First-principles data

DFT (LDA) predicts that the (10-10) surface of NaLi2H3 (P-3m1) (7.9 Å film) (remark: doubtful: it includes the strain energy of another functional's geometry) has a specific surface energy of 0.89 J/m2.

rev-vdW-DF2 predicts that CuO3Sn2 (No. 129) has an electronic density of states near the Fermi level (within about 0.4 eV) of 0.219 states/eV per atom.

LDA (VWN) gives a two-dimensional (2D) nanosheet of NbSSe (No. 160) (3 layers thick) an electronic density of states near the Fermi level (within about 0.2 eV) of 0.892 states/eV per atom.

DFT-PBE predicts that LiNaNbO6Ta (No. 146) (remark: doubtful: it includes the strain energy of another functional's geometry) has a formation energy of -2.58 eV atom⁻¹.

DFT-PBE gives the (100) surface of CoFe2Ni3 (No. 5) (4.1 Å thick layer) a mean distance to the closest neighbouring atom of 2.400 Å, an extent of the slab's atomic coordinates along the surface normal of 2.060 Å and a minimum atomic pair distance r_min of 2.373 Å.

DFT-r2SCAN gives the (111) surface of cubic diamond (C) (H-terminated 10.3 Å slab) (remark: doubtful: it includes the strain energy of another functional's geometry) a γ (relative to bulk and molecular H2) of -0.947 J/m2.

PET-OMAD-S (machine-learned potential) gives the (11-20) surface of HfN2Zr (No. 187) (4.7 Å thick layer) a specific surface energy of 2.55 J/m2.

DFT-PBEsol predicts that the (110) surface of NNb (No. 109) (7.2 Å thick layer) (remark: doubtful: the gap is so narrow that the bands may be crossed or inverted) has a computed smallest direct gap of 0.160 eV.

PET-OMAD-S (machine-learned potential) predicts that CdHgTe2 (No. 115) has a polycrystalline shear modulus in the Voigt-Reuss-Hill approximation of 11.15 GPa, a Young's modulus E in the Hill approximation of 30.54 GPa, an energy of mixing ΔE_mix (reference states: HgTe and CdTe, both in space group F-43m) of 3.392 meV atom⁻¹, a Poisson's ratio ν_H in the Hill approximation of 0.370, a polycrystalline longitudinal sound velocity of 2.809 km/s and a speed of sound (shear waves, polycrystal) of 1.276 km/s.

DFT-PBEsol predicts that the (100) surface of Ge2NiTi (No. 31) (5.8 Å thick layer) has a mean distance to the closest neighbouring atom of 2.478 Å, an extent of the slab's atomic coordinates along the surface normal of 4.318 Å and a minimum atomic pair distance r_min of 2.349 Å.

DFT-PBE gives a neutral C interstitial defect in 2H-Au (relative to the pure elements, supercell of 36 atoms) an energy of formation of 3.79 eV.

DFT-PBE predicts that the (10-10) surface of SnGe (P-3m1) (3.7 Å film, hydrogen-capped) has a computed bandgap of 0.34 eV.

DFT-PBE predicts that the (001) surface of MnTe2 (No. 205) (13.4 Å thick layer) has a computed bandgap of 0.00 eV.

DFT-r2SCAN predicts that the (110) surface of chalcopyrite CuGaTe2 (I-42d) (4.3 Å film) (remark: doubtful: it includes the strain energy of another functional's geometry) has a specific surface energy of 0.32 J/m2.

WC predicts that P substituting for Te in a sheet of In2TeSe (25% P) has a net spin magnetization integrated over the cell of 0.960 Bohr magnetons and a largest local spin magnetic moment μ_spin of 0.444 Bohr magnetons.

DFT-PBEsol predicts that Sb substituting for Si in PtSiZr (No. 216) (1 in every 8 substituted) has a unit-cell parameter a of 6.106 Å, an average distance from the impurity site to the 4 nearest atoms of 2.714 Å and a relative change in volume per atom of 1.875 %.